At the MACE-MPA-0 (machine-learned potential) level, Zr3NO (R-3) shows an elastic constant C44 of 84.93 GPa, a ν_H of 0.304, an isotropic aggregate V_P of 6.639 km/s, a polycrystalline transverse sound velocity of 3.522 km/s and a θ_D from the mean sound velocity of 477.8 K.